{"formula": "MgO", "sg": "Fm-3m", "case": "(110) surface, 4.5 Å film", "xc": "PBE", "electron affinity [eV]": 3.20, "experiment": "MgO (Fm-3m): electron affinity 1 eV"}
{"formula": "InGaS2", "sg": "R3m, #160", "case": "neutral In-on-Ga antisite defect, vs. pure elements, 28 atoms/cell", "xc": "PET-MAD-S 1.6+D3(BJ) (machine-learned potential)", "defect formation energy [eV]": -0.01}
{"formula": "SrSnP", "sg": "P4/nmm, #129", "case": "neutral P-site vacancy, vs. pure elements, 24 atoms/cell", "xc": "r2SCAN", "defect formation energy [eV]": 1.33}
{"formula": "Ru2CSi", "sg": "P21, #4", "xc": "PBEsol", "lattice constant a [Å]": 4.444, "lattice constant b [Å]": 4.598, "lattice constant c [Å]": 4.699, "density [g/cm³]": 8.475, "mean distance to the nearest neighbour [Å]": 2.091, "β of the conventional cell [°]": 98.64}
{"formula": "SnGe3AsS2Cl", "sg": "Pm", "xc": "HSE06@PBE", "calculated smallest direct gap [eV]": 1.058}
{"formula": "LiRuZn2", "sg": "Fm-3m, #225", "case": "neutral Zn-site vacancy, 32-site supercell", "xc": "LDA", "density of states within about 0.4 eV of the Fermi level [states/eV per atom]": 0.577}
{"formula": "SrTiO3", "sg": "R3m, #160", "xc": "PBEsol", "lattice constant a [Å]": 5.511, "lattice constant c [Å]": 6.754, "density [g/cm³]": 5.145, "mean distance to the nearest neighbour [Å]": 2.073, "mean distance from Sr to its 12 nearest neighbours [Å]": 2.756, "experiment": "SrTiO3 (isometric, Pm-3m): density 5.13 g/cm³ (single crystal)"}
{"formula": "PbSnS2(100) slab", "sg": "C2/m, #12", "case": "thickness t = 20.6 Å", "xc": "r²SCAN+rVV10", "remark": "doubtful: it includes the strain energy of another functional's geometry", "surface energy [J/m²]": 0.39}
{"formula": "MnNiTi2O6", "sg": "R3", "xc": "LDA", "calculated gap between filled and empty levels [eV]": 0.229}
{"formula": "Ga4AlSb5(100) slab", "sg": "Imm2, #44", "case": "thickness t = 8.7 Å", "xc": "LDA", "ionization potential [eV]": 4.72}
{"formula": "ZnSiN2", "sg": "R3m", "xc": "PBE", "elastic constant C13 [GPa]": 80.69, "elastic constant C33 [GPa]": 341.0, "elastic constant C44 [GPa]": 75.39}
{"formula": "Ti2CN", "sg": "R-3m", "case": "(10-10) surface, 5.2 Å film", "xc": "PBEsol", "density of states within about 0.2 eV of the Fermi level [states/eV per atom]": 0.653}